Computed values

Compound, Space group, Case, Functional, Electron affinity [eV], experiment
silver(I) sulfide (Ag₂S), No. 96, "(100)-oriented surface, 8.9 Å thick", r2SCAN+SOC, 4.5, Ag2S (P21/c): electron affinity = 3.66 eV